compound & symmetry & system & functional & remark & result \\
\hline
BaCa5ZrO8 & Immm & on the lattice of BaSr5ZrO8 & r2SCAN & doubtful & directionally averaged hole effective mass (harmonic mean) 1.206 m_0 \\
Mg4La2PtZn & Amm2 & - & PET-OMAD-S (machine-learned potential) & without LO-TO splitting & maximum zone-center phonon frequency (no LO-TO splitting) 254 1/cm \\
Ti2SiAsTe2 & P-4m2 & - & BEEF-vdW & - & frequency of the lowest Γ-point optical mode (negative values denote imaginary frequencies) 65.29 1/cm \\
KNaLiAg3P2 & R3m & on the lattice of KNaLiAu3P2 & r2SCAN & - & median energy of optical transitions 3.120 eV \\
La2AsTe & P6_3/mmc & - & HSE06 & - & ΔHf -1.87 eV atom⁻¹ \\
Cu3Ag & Pmm2 & - & SevenNet-l3i5 (machine-learned potential) & - & ΔHf 0.09 eV atom⁻¹ \\
ordered In0.4Ga0.6P & Imm2 & +1.6% biaxial strain in the (100) plane & r2SCAN & - & effective mass of electrons 0.10 m_0 \\
VAu3 & P6_3/mmc & - & r2SCAN & - & largest single-site spin moment (m_max) 2.584 μ_B \\
BaCa5O6 & C2/m & +3% biaxial strain in the (001) plane & r2SCAN & doubtful & effective mass of electrons 0.57 m_0 \\
Co2PtCu2Al3 & Pmm2 & - & r2SCAN & - & mean density of states in a window of roughly ±0.2 eV centred on EF 0.403 states/eV per atom \\
Ag3BrI2 & Imm2 & - & HSE06 & doubtful: it includes the strain energy of another functional's geometry & ΔHf -0.49 eV atom⁻¹ \\
Y4LuP5 & I4/m & - & vdW-DF2 & doubtful: it includes the strain energy of another functional's geometry & ΔHf -1.69 eV atom⁻¹ \\